Compound; Symmetry; Case; Theory; Result
L12 NbRu3; Pm-3m, #221; at 7.5 GPa; optB88-vdW; "elastic modulus C44 185.8 GPa; Poisson's ratio (Voigt–Reuss–Hill average) 0.301; longitudinal sound velocity vl (polycrystalline) 6.549 km/s; transverse wave speed cT in a polycrystalline solid 3.496 km/s; Debye temperature (elastic) 477.3 K"
TiW; Cmmm, #65; -; PBE; E_f -0.01 eV/atom
Cu2SSe; P3m1, #156; -; PBE; "volumetric mass density 5.117 g/cc; average nearest-neighbour interatomic distance 2.287 Å; lattice parameter a 3.712 Å; c-axis lattice parameter 6.476 Å; mean Cu-site bond distance (CN = 4) 2.331 Å"
AlCo2Ni; Pmmm, #47; on the lattice of Co2PtAl; LDA; total magnetic moment per atom 0.71 μB/atom